Computed values

When rocksalt YC is calculated with optB88-vdW, the DOS near E_F (about ±0.2 eV) is 0.832 states/eV per atom, the Fermi velocity averaged over the Fermi surface is 5.333 10⁵ m/s and the total energy with respect to the Cmcm structure is -113.5 meV/atom.
When SnTe₂ in I4/mcm, #140 is calculated with r2SCAN-L, the DOS near E_F (about ±0.2 eV) is 0.093 states/eV per atom.
We ran BEEF-vdW on Al3Te2 in R-3m and found that its DOS near E_F (about ±0.2 eV) is 0.316 states/eV per atom.
We ran PBEsol on Ti₅WCo₄ in P4/mmm, #123 (P = 5 GPa) and found that its DOS near E_F (about ±0.2 eV) is 1.004 states/eV per atom.
We ran r2SCAN+SOC on Ta₄Nb₅ in P3̄m1, #164 and found that its DOS near E_F (about ±0.2 eV) is 1.336 states/eV per atom.
When Ta₅Se₄ in I4/m, #87 is calculated with PBEsol, the DOS near E_F (about ±0.2 eV) is 0.478 states/eV per atom.
We ran vdW-DF-cx on Co₂Ag₃Al₃ in P4/mmm, #123 (P = 5 GPa) and found that its DOS near E_F (about ±0.2 eV) is 0.500 states/eV per atom, its spin polarization near the Fermi level is 7.18 % and its largest on-site spin moment is 0.322 μB.
We ran r2SCAN on LaIrPdSb₂ in P4/nmm, #129 (uniaxial strain ε = -3% along [001]) and found that its DOS near E_F (about ±0.2 eV) is 0.404 states/eV per atom, its strain energy is 6.159 meV/atom and its applied uniaxial stress (σ > 0 for tension) is -2.549 GPa.
When ZnNiN in P4/mmm, #123 is calculated with vdW-DF3-opt1 (remark: doubtful: the average over energy may be far from the value at the Fermi level itself, and can even change the other way), the DOS near E_F (about ±0.2 eV) is 0.750 states/eV per atom.
We ran LDA on Co₅Pt₄ in I4/mmm, #139 and found that its DOS near E_F (about ±0.2 eV) is 1.075 states/eV per atom, its spin polarization near the Fermi level is -55.24 % and its largest on-site spin moment is 1.876 μB.
We ran r2SCAN on ScIrCoSn in F4̄3m, #216 and found that its DOS near E_F (about ±0.2 eV) is 0.309 states/eV per atom, its Fermi velocity averaged over the Fermi surface is 5.544 10⁵ m/s, its spin polarization near the Fermi level is 66.03 %, its Hill-averaged shear modulus G_H is 74.41 GPa, its Young's modulus (Voigt–Reuss–Hill average) is 193.5 GPa and its elastic constant C11 is 227.7 GPa.
When HfV₂N in P4/nmm, #129 is calculated with AM05, the DOS near E_F (about ±0.2 eV) is 0.808 states/eV per atom.
When MoNi₇ in P6̄m2, #187 is calculated with WC, the DOS near E_F (about ±0.2 eV) is 1.185 states/eV per atom.
When Ag7Zn3 in C2/m (-3% biaxial strain in the (001) plane) is calculated with HSE06, the DOS near E_F (about ±0.2 eV) is 0.230 states/eV per atom, the strain energy is 9.889 meV/atom and the average in-plane stress (σ_xx + σ_yy)/2 (tensile > 0) is -2.884 GPa.
When Cs₂Sc₂Bi₂S in I4/mmm, #139 is calculated with r2SCAN, the DOS near E_F (about ±0.2 eV) is 0.265 states/eV per atom.
When rocksalt InAs in Fm3̄m, #225 (P = 3 GPa) is calculated with LAK, the DOS near E_F (about ±0.2 eV) is 0.534 states/eV per atom and the Fermi velocity averaged over the Fermi surface is 7.507 10⁵ m/s.